## Zr3TaGa2C2 [P-3m1]
PET-OMat-S (machine-learned potential) results
Hill-averaged shear modulus GH: 83.82 GPa
VRH Young's modulus: 207.5 GPa
elastic stiffness c11: 250.8 GPa
elastic stiffness c12: 82.45 GPa
elastic stiffness c13: 76.76 GPa
elastic stiffness c33: 217.3 GPa

## LiNiO6I [P312]
PBEsol results
Hill-averaged shear modulus GH: 34.11 GPa
VRH Young's modulus: 88.48 GPa
elastic stiffness c11: 239.2 GPa
elastic stiffness c12: 86.86 GPa
elastic stiffness c13: 16.53 GPa

## AuPdCo6In4 [P3m1]
MACE-MPA-0 (machine-learned potential) results
Hill-averaged shear modulus GH: 20.58 GPa
VRH Young's modulus: 58.37 GPa
elastic stiffness c11: 186.0 GPa
elastic stiffness c12: 108.1 GPa
elastic stiffness c13: 75.48 GPa
elastic stiffness c33: 187.1 GPa

## Pd4CoIr7 [C2]
MACE-MPA-0 (machine-learned potential) results
Hill-averaged shear modulus GH: 127.8 GPa
VRH Young's modulus: 331.4 GPa
Voigt-Reuss-Hill Poisson ratio ν_VRH: 0.296
vL (polycrystal): 5.010 km s⁻¹
polycrystalline transverse sound velocity: 2.696 km s⁻¹
θD from elastic constants: 368.4 K

## InAlNSb [P2_1/m]
PET-OMat-S (machine-learned potential) results
Hill-averaged shear modulus GH: 33.22 GPa
VRH Young's modulus: 82.22 GPa
Voigt-Reuss-Hill Poisson ratio ν_VRH: 0.237
vL (polycrystal): 4.115 km s⁻¹
polycrystalline transverse sound velocity: 2.414 km s⁻¹
θD from elastic constants: 292.5 K

## Ni4CoSn [C2/m]
SevenNet-0 (machine-learned potential) results
Hill-averaged shear modulus GH: 52.39 GPa
VRH Young's modulus: 143.7 GPa
Voigt-Reuss-Hill Poisson ratio ν_VRH: 0.371
vL (polycrystal): 5.232 km s⁻¹
polycrystalline transverse sound velocity: 2.368 km s⁻¹
θD from elastic constants: 345.1 K

## Sr2AuO2I [R-3m], cell parameters taken from Ba2AuO2I
PBEsol results
Hill-averaged shear modulus GH: 14.51 GPa
VRH Young's modulus: 36.10 GPa
elastic stiffness c11: 49.19 GPa
elastic stiffness c12: 15.80 GPa
elastic stiffness c13: 7.90 GPa

## WV2CrN4 [Cmmm]
MACE-MPA-0 (machine-learned potential) results
Hill-averaged shear modulus GH: 71.06 GPa
VRH Young's modulus: 196.4 GPa
Voigt-Reuss-Hill Poisson ratio ν_VRH: 0.382
vL (polycrystal): 6.358 km s⁻¹
polycrystalline transverse sound velocity: 2.780 km s⁻¹
θD from elastic constants: 451.1 K

## Sc3BiSeO5 [P2_1/m]
MACE-MPA-0 (machine-learned potential) results
Hill-averaged shear modulus GH: 43.35 GPa
VRH Young's modulus: 111.9 GPa
Voigt-Reuss-Hill Poisson ratio ν_VRH: 0.291
vL (polycrystal): 5.131 km s⁻¹
polycrystalline transverse sound velocity: 2.787 km s⁻¹
θD from elastic constants: 375.7 K

## Mn3Hg3S4Te2 [P3m1]
MACE-MPA-0 (machine-learned potential) results
Hill-averaged shear modulus GH: 12.77 GPa
VRH Young's modulus: 34.55 GPa
elastic stiffness c11: 60.92 GPa
elastic stiffness c12: 34.84 GPa
elastic stiffness c13: 27.70 GPa
elastic stiffness c33: 53.62 GPa

## La2O3 [Pnma]
PBEsol results
Hill-averaged shear modulus GH: 45.19 GPa
VRH Young's modulus: 118.8 GPa
Voigt-Reuss-Hill Poisson ratio ν_VRH: 0.315
vL (polycrystal): 4.876 km s⁻¹
polycrystalline transverse sound velocity: 2.535 km s⁻¹

## Zn5CuSiO8 [Immm]
SevenNet-0 (machine-learned potential) results
Hill-averaged shear modulus GH: 41.84 GPa
VRH Young's modulus: 114.7 GPa
Voigt-Reuss-Hill Poisson ratio ν_VRH: 0.371
vL (polycrystal): 5.928 km s⁻¹
polycrystalline transverse sound velocity: 2.688 km s⁻¹
θD from elastic constants: 412.7 K

## Fe2PtMn3Ni2 [R3m]
PET-OMat-S (machine-learned potential) results
Hill-averaged shear modulus GH: 74.69 GPa
VRH Young's modulus: 187.4 GPa
elastic stiffness c11: 249.8 GPa
elastic stiffness c12: 63.83 GPa
elastic stiffness c13: 56.13 GPa
elastic stiffness c33: 294.9 GPa

## Ca3Fe2O5I2 [I4/mmm]
MACE-MPA-0 (machine-learned potential) results
Hill-averaged shear modulus GH: 23.21 GPa
VRH Young's modulus: 60.07 GPa
elastic stiffness c11: 113.2 GPa
elastic stiffness c12: 70.45 GPa
elastic stiffness c13: 20.04 GPa
elastic stiffness c33: 51.45 GPa

## FeNi5Al [P4/mmm]
PET-OMat-S (machine-learned potential) results
remark: not the ground state
Hill-averaged shear modulus GH: 62.22 GPa
VRH Young's modulus: 163.9 GPa
maximum phonon frequency at Γ (simulation cell): 397.4 cm^-1
Voigt-Reuss-Hill Poisson ratio ν_VRH: 0.317
vL (polycrystal): 5.620 km s⁻¹
polycrystalline transverse sound velocity: 2.907 km s⁻¹

## C15 TaCo2 [Fd-3m]
SevenNet-l3i5 (machine-learned potential) results
Hill-averaged shear modulus GH: 78.79 GPa
VRH Young's modulus: 214.8 GPa
elastic stiffness c11: 339.8 GPa
elastic stiffness c12: 222.2 GPa
elastic stiffness c44: 95.85 GPa
Voigt-Reuss-Hill Poisson ratio ν_VRH: 0.363